YNiSn3 (I4/mmm); DFT (r2SCAN); E_hull (compound itself excluded from the hull): 40 meV/atom; DOS at E_F: 0.29 per eV per atom
B8 F1 N1 Sc6 (P3m1, No. 156); DFT (r2SCAN); E_hull (compound itself excluded from the hull): 35 meV/atom; DOS at E_F: 0.25 per eV per atom
N14 Th13 (P-1, No. 2); DFT (r2SCAN); E_hull (compound itself excluded from the hull): 25 meV/atom; atomisation energy per atom: 7.08 eV atom⁻¹
MoRe16OsAs42 (Cm); r2SCAN+rVV10; E_hull (compound itself excluded from the hull): 29 meV/atom; DOS at E_F: 0.27 per eV per atom
Ca17CuMo5ReO36 (P1); DFT (r2SCAN); E_hull (compound itself excluded from the hull): 19 meV/atom
LiAu14Zn10In3 (R3); DFT (r2SCAN); E_hull (compound itself excluded from the hull): 32 meV/atom; DOS at E_F: 0.21 per eV per atom
Al23 Gd1 O48 Si5 Ti1 (Pm, No. 6); DFT (r2SCAN); E_hull (compound itself excluded from the hull): 78 meV/atom
Be1 Te1 Zr1 (Cmcm, No. 63); r2SCAN+rVV10; E_hull (compound itself excluded from the hull): 11 meV/atom; DOS at E_F: 0.21 per eV per atom